Compound  System  Functional  Remark  Result
amorphous SiO2 with 4.1 OH per nm², carrying the product of Ru(chd)(CO)3 → Ru(chd)(CO)2* + CO  reaction Ru(chd)(CO)2* + H2 → Ru(chd)(CO)(H2)* + CO (with the co-reactant's H-H bond parted), 1.45 nm² supercell, gas pressure 10 Pa  transition-state theory on rev-vdW-DF2//r2SCAN+rVV10  not checked against measurements; a higher saddle may lie on the way; one patch of a glass that a learned potential made; the precursor's own reaction is doubtful; the slab has a lower form  log10 of the net rate per site in s⁻¹ at 150 °C, ignoring competing reactions -14.2; log10 of the net rate per site in s⁻¹ at 250 °C, ignoring competing reactions -10.9; log10 of the net rate per site in s⁻¹ at 350 °C, ignoring competing reactions -8.6; log10 of the net rate per site in s⁻¹ at 450 °C, ignoring competing reactions -6.9
Cu2O(100) with 5.6×10¹⁴ cm⁻² bridging OH (copper native oxide model)  reaction Mo(NMe2)4 → Mo(NMe2)3* + NMe2* (with further changes of bonds; Mo(NMe2)4 = tetrakis(dimethylamido)molybdenum), 1.43 nm² supercell, gas pressure 10 Pa  transition-state theory on rev-vdW-DF2//r2SCAN+rVV10  this method missed its lab check on sticking probabilities; a lower path may exist; its electronic state is in doubt; other bonds change too; the product can fall back, so it assumes a further step that takes 1 s; with estimated vibrations  log10 of the net rate per site in s⁻¹ at 150 °C, ignoring competing reactions -3.6; log10 of the net rate per site in s⁻¹ at 250 °C, ignoring competing reactions -4.5; log10 of the net rate per site in s⁻¹ at 350 °C, ignoring competing reactions -6.4; log10 of the net rate per site in s⁻¹ at 450 °C, ignoring competing reactions -7.8
bare Mo(110)  reaction MoCl5 → MoCl4* + Cl* at a full inhibitor layer of ethanethiol (bound by EtSH → C2H5S* + ½ H2; 5.9 per nm²), 1.54 nm² cell, gas at 10 Pa  transition-state theory on r2SCAN+rVV10  not checked against measurements; each molecule is taken to wait as the bound ion; from a constrained structure, not a true saddle; the adsorbed precursor is ionized, so this holds only at about one per cell; the inhibitors move aside, over an unknown barrier; the product can fall back, so it assumes a further step that takes 1 s; the top may be a constrained point on the way into the layer; with estimated vibrations  log10 of the net rate per site in s⁻¹ at 250 °C, ignoring competing reactions -9.3; log10 of the net rate per site in s⁻¹ at 400 °C, ignoring competing reactions -7.5; log10 of the net rate per site in s⁻¹ at 550 °C, ignoring competing reactions -6.3
amorphous HfO2 with 6.7 OH per nm²  reaction O-H* + HfCp(NMe2)3 → O-Hf(C5H5)(NMe2)2* + HNMe2 (HfCp(NMe2)3 = (cyclopentadienyl)tris(dimethylamido)hafnium) at a full inhibitor layer of 1,3-dimethylimidazol-2-ylidene (bound by IMe + H* → C5H9N2*; 0.8 per nm²), 1.19 nm² cell, gas at 10 Pa  transition-state theory on optB88-vdW//r2SCAN+rVV10  not checked against measurements; from a constrained structure, not a true saddle; one patch of a glass that a learned potential made; the rate leaves out the wait in a deeper state, so may be far too fast; the top may be a constrained point on the way into the layer; with estimated vibrations  log10 of the net rate per site in s⁻¹ at 150 °C, ignoring competing reactions 4.0; log10 of the net rate per site in s⁻¹ at 250 °C, ignoring competing reactions 2.3; log10 of the net rate per site in s⁻¹ at 350 °C, ignoring competing reactions 0.8
clean W(110)  reaction Mo(PhEt)2 → C16H19Mo* + H* (by C-H scission; Mo(PhEt)2 = bis(ethylbenzene)molybdenum) at a full inhibitor layer of bis(dimethylamino)dimethylsilane (bound by SiMe2(NMe2)2 → SiC4H12N* + C2H6N*; 1.3 per nm²), 1.48 nm² supercell, gas pressure 10 Pa  transition-state theory on r2SCAN+rVV10  not checked against measurements; a structure isn't fully relaxed; assumes that the H is carried off; the inhibitors move aside, over an unknown barrier; with estimated vibrations  log10 of the net rate per site in s⁻¹ at 150 °C, ignoring competing reactions -5.7; log10 of the net rate per site in s⁻¹ at 250 °C, ignoring competing reactions -5.2; log10 of the net rate per site in s⁻¹ at 350 °C, ignoring competing reactions -4.8
amorphous Al2O3 with 7.2 OH per nm²  reaction O-H* + RuCp2 → O-Ru(C5H5)* + CpH (RuCp2 = bis(cyclopentadienyl)ruthenium), 1.11 nm² cell, gas at 10 Pa  transition-state theory on rev-vdW-DF2//r2SCAN+rVV10  this method missed its lab check on sticking probabilities; one patch of a glass that a learned potential made; the slab has a lower form  log10 of the net rate per site in s⁻¹ at 150 °C, ignoring competing reactions -16.0; log10 of the net rate per site in s⁻¹ at 250 °C, ignoring competing reactions -13.0; log10 of the net rate per site in s⁻¹ at 350 °C, ignoring competing reactions -11.0; log10 of the net rate per site in s⁻¹ at 450 °C, ignoring competing reactions -9.6
amorphous Si3N4 with 4.3 NH2 and 4.3 NH per nm²  reaction N-H* + Si3H8 → N-SiH2(SiH3)* + SiH4, 1.16 nm² cell, gas at 10 Pa  transition-state theory on HSE06-D3(BJ)//r2SCAN+rVV10  r2SCAN+rVV10 missed its lab check on sticking probabilities; its edge-sharing tetrahedra may be unusually reactive; one patch of a glass that a learned potential made; other bonds change too; the saddle may be that of another motion; the slab has a lower form  log10 of the net rate per site in s⁻¹ at 150 °C, ignoring competing reactions -4.8; log10 of the net rate per site in s⁻¹ at 250 °C, ignoring competing reactions -4.0; log10 of the net rate per site in s⁻¹ at 350 °C, ignoring competing reactions -3.4; log10 of the net rate per site in s⁻¹ at 450 °C, ignoring competing reactions -2.9
Si(100) (2×1) reconstructed surface with every dimer atom capped by one H  reaction [C4H9O3P]H* + HfCl4 → [C4H9O3P]HfCl3* + HCl at a full inhibitor layer of butylphosphonic acid (bound by BuPO3H2 + H* → PC4H10O3* + H2; 5.1 per nm²), 1.18 nm² supercell, gas pressure 10 Pa  transition-state theory on r2SCAN+rVV10  not checked against measurements; a chelated product may be lower; from a constrained structure, not a true saddle; the products lie above the transition state; with estimated vibrations  log10 of the net rate per site in s⁻¹ at 150 °C, ignoring competing reactions -21.4; log10 of the net rate per site in s⁻¹ at 250 °C, ignoring competing reactions -16.9; log10 of the net rate per site in s⁻¹ at 350 °C, ignoring competing reactions -13.9
TiN(100) (clean surface)  reaction [C5H7O2]* + Mo(PhEt)2 → [C5H7O2]Mo(PhEt)* + PhEt (Mo(PhEt)2 = bis(ethylbenzene)molybdenum) at a full inhibitor layer of acetylacetone (enol) (bound by Hacac → C5H7O2* + ½ H2; 3.4 per nm²), less one molecule per cell,, 1.78 nm² supercell, gas pressure 10 Pa  transition-state theory on r2SCAN+rVV10  not checked against measurements; from a constrained structure, not a true saddle; its electronic state is in doubt; with estimated vibrations  log10 of the net rate per site in s⁻¹ at 150 °C, ignoring competing reactions -29.5; log10 of the net rate per site in s⁻¹ at 250 °C, ignoring competing reactions -24.2; log10 of the net rate per site in s⁻¹ at 350 °C, ignoring competing reactions -20.6
clean Cu(111)  reaction SiH3(NiPr2) → C6H16NSi* + H* (by C-H scission; SiH3(NiPr2) = (diisopropylamino)silane) at a full inhibitor layer of aniline (bound by aniline → C6H6N* + ½ H2; 5.4 per nm²), 1.48 nm² supercell, gas pressure 10 Pa  transition-state theory on rev-vdW-DF2//r2SCAN+rVV10  not checked against measurements; a surface atom is drawn up, over an unknown barrier; from a constrained structure, not a true saddle; the final products' energy is unknown; with estimated vibrations  log10 of the net rate per site in s⁻¹ at 150 °C, ignoring competing reactions -35.0; log10 of the net rate per site in s⁻¹ at 250 °C, ignoring competing reactions -28.6; log10 of the net rate per site in s⁻¹ at 350 °C, ignoring competing reactions -24.1
amorphous Ta2O5 film surface with an areal OH density of 4.7/nm²  reaction O-H* + MoOF4 → O-MoOF3* + HF, 1.27 nm² supercell, gas pressure 10 Pa  transition-state theory on r2SCAN+rVV10  this method missed its lab check on sticking probabilities; a lower path may exist; a proton moves first, over the path's highest saddle; includes a surface proton's move; one patch of a glass that a learned potential made; the slab has a lower form; with estimated vibrations  log10 of the net rate per site in s⁻¹ at 150 °C, ignoring competing reactions 4.3; log10 of the net rate per site in s⁻¹ at 250 °C, ignoring competing reactions 4.2; log10 of the net rate per site in s⁻¹ at 350 °C, ignoring competing reactions 4.2; log10 of the net rate per site in s⁻¹ at 450 °C, ignoring competing reactions 4.2
bare C54-phase TiSi2(001)  reaction HfCl4 → HfCl3* + Cl* at a full inhibitor layer of butylphosphonic acid (bound by BuPO3H2 → PC4H10O3* + H*; 3.8 per nm²), less one molecule per cell,, 1.57 nm² supercell, gas pressure 10 Pa  transition-state theory on r2SCAN+rVV10  not checked against measurements; an unconfirmed saddle; other bonds change too; the product can fall back, so it assumes a further step that takes 1 s; the slab has a lower form; with estimated vibrations  log10 of the net rate per site in s⁻¹ at 150 °C, ignoring competing reactions -3.9; log10 of the net rate per site in s⁻¹ at 250 °C, ignoring competing reactions -3.1; log10 of the net rate per site in s⁻¹ at 350 °C, ignoring competing reactions -2.7
AlN(0001) with 3/4 ML NH2 and 1/4 ML NH3 on the top-layer Al atoms  reaction N-H* + Ru(EtCp)(dmpd) → N-Ru(EtCp)* + Hdmpd (Ru(EtCp)(dmpd) = (2,4-dimethylpentadienyl)(ethylcyclopentadienyl)ruthenium), 1.00 nm² supercell, gas pressure 10 Pa  transition-state theory on HSE06-D3(BJ)//r2SCAN+rVV10  r2SCAN+rVV10 missed its lab check on sticking probabilities; a higher saddle may lie on the way; crowded by its periodic images; the polar slab has an unscreened field  log10 of the net rate per site in s⁻¹ at 150 °C, ignoring competing reactions -27.6; log10 of the net rate per site in s⁻¹ at 250 °C, ignoring competing reactions -22.5; log10 of the net rate per site in s⁻¹ at 350 °C, ignoring competing reactions -19.1; log10 of the net rate per site in s⁻¹ at 450 °C, ignoring competing reactions -16.6
clean Pt(111)  reaction HfCp2Me2 → Hf(C5H5)2Me* + Me* (HfCp2Me2 = bis(cyclopentadienyl)dimethylhafnium), 1.07 nm² supercell, gas pressure 10 Pa  transition-state theory on optB88-vdW//r2SCAN+rVV10  r2SCAN+rVV10 missed its lab check on sticking probabilities; a lower path may exist; a lower, reacted state exists; its electronic state is in doubt; with estimated vibrations  log10 of the net rate per site in s⁻¹ at 150 °C, ignoring competing reactions 4.1; log10 of the net rate per site in s⁻¹ at 250 °C, ignoring competing reactions 4.1; log10 of the net rate per site in s⁻¹ at 350 °C, ignoring competing reactions 4.1; log10 of the net rate per site in s⁻¹ at 450 °C, ignoring competing reactions 3.7
amorphous MoO3 with 4.1 OH per nm² (a model of molybdenum's native oxide)  reaction O-H* + MoCl5 → O-MoCl4* + HCl (with that O pulled off the surface), 1.46 nm² cell, gas at 10 Pa  transition-state theory on r2SCAN+rVV10  this method missed its lab check on sticking probabilities; an upper limit; from a constrained structure, not a true saddle; one patch of a glass that a learned potential made; other bonds change too; with estimated vibrations  log10 of the net rate per site in s⁻¹ at 150 °C, ignoring competing reactions 1.9; log10 of the net rate per site in s⁻¹ at 250 °C, ignoring competing reactions 1.4; log10 of the net rate per site in s⁻¹ at 350 °C, ignoring competing reactions 1.1; log10 of the net rate per site in s⁻¹ at 450 °C, ignoring competing reactions 0.9
clean Ru(0001)  reaction Hf(MeCp)2Me(OMe) → Hf(MeCp)2(OMe)* + Me* (Hf(MeCp)2Me(OMe) = methoxo(methyl)bis(methylcyclopentadienyl)hafnium) at a full inhibitor layer of acetic acid (bound by AcOH → C2H3O2* + ½ H2; 7.6 per nm²), less one molecule per cell,, 1.57 nm² supercell, gas pressure 10 Pa  transition-state theory on optB88-vdW//r2SCAN+rVV10  not checked against measurements; a surface atom is drawn up, over an unknown barrier; from a constrained structure, not a true saddle; the final products' energy is unknown; the inhibitors move aside, over an unknown barrier; with estimated vibrations  log10 of the net rate per site in s⁻¹ at 150 °C, ignoring competing reactions -46.2; log10 of the net rate per site in s⁻¹ at 250 °C, ignoring competing reactions -38.2; log10 of the net rate per site in s⁻¹ at 350 °C, ignoring competing reactions -32.8
amorphous WO3 with 4.1 OH per nm² (a model of tungsten's native oxide)  reaction O-H* + Mo(C6H6)2 → O-Mo(C6H6)(C6H6·H)*, 1.46 nm² cell, gas at 10 Pa  transition-state theory on HSE06-D3(BJ)//r2SCAN+rVV10  r2SCAN+rVV10 missed its lab check on sticking probabilities; a lower path may exist; a spin crossing wasn't calculated; a structure isn't fully relaxed; an electron probably moves on adsorption; its electronic state is in doubt; may be too low, as electrons probably enter the slab's coarsely sampled conduction band; one patch of a glass that a learned potential made; the adsorbed molecule is an ion; the path was followed in a higher electronic state; the product can fall back, so it assumes a further step that takes 1 s; with estimated vibrations  log10 of the net rate per site in s⁻¹ at 150 °C, ignoring competing reactions -5.0; log10 of the net rate per site in s⁻¹ at 250 °C, ignoring competing reactions -4.6; log10 of the net rate per site in s⁻¹ at 350 °C, ignoring competing reactions -5.8; log10 of the net rate per site in s⁻¹ at 450 °C, ignoring competing reactions -6.8
amorphous TiO2 film surface with an areal OH density of 4.1/nm²  reaction C5H13O2Si* + H* → C3H8 + C2H6O2Si* at a full inhibitor layer of trimethoxy(propyl)silane (bound by Si(nPr)(OMe)3 + H* → SiC5H13O2* + CH4O; 2.0 per nm²), 1.46 nm² supercell  transition-state theory on HSE06-D3(BJ)//r2SCAN+rVV10  r2SCAN+rVV10 missed its lab check on layers' densities and losses; a higher saddle may lie on the way; one patch of a glass that a learned potential made; other bonds change too; the loss may only thin the layer  log10 of the net rate per site in s⁻¹ at 150 °C, ignoring competing reactions -9.8; log10 of the net rate per site in s⁻¹ at 250 °C, ignoring competing reactions -5.4; log10 of the net rate per site in s⁻¹ at 350 °C, ignoring competing reactions -2.4; log10 of the net rate per site in s⁻¹ at 450 °C, ignoring competing reactions -0.2
amorphous InGaZnO4 film surface with an areal OH density of 6.9/nm²  reaction O-H* + HfCl4 → O-HfCl3* + HCl at a full inhibitor layer of (dimethylamino)trimethylsilane (bound by SiMe3(NMe2) + H* → SiC3H9* + C2H7N; 3.4 per nm²), less one molecule per cell,, 1.16 nm² supercell, gas pressure 10 Pa  transition-state theory on ωB97M-V//r2SCAN+rVV10  not checked against measurements; from a constrained structure, not a true saddle; one patch of a glass that a learned potential made; the rate leaves out the wait in a deeper state, so may be far too fast; the slab has a lower form; the top may be a constrained point on the way into the layer; with estimated vibrations  log10 of the net rate per site in s⁻¹ at 150 °C, ignoring competing reactions 2.1; log10 of the net rate per site in s⁻¹ at 250 °C, ignoring competing reactions 1.6; log10 of the net rate per site in s⁻¹ at 350 °C, ignoring competing reactions 1.3